In the lab, unstrained TiO2 (phase not stated) shows a band gap of 3.2 eV (pure). Within GW (G₀W₀@PBE), TiO₂ (space group Fd3̄m) (biaxially strained by +2.25% in the (001) plane) is found to have a calculated band gap E_g of 5.53 eV.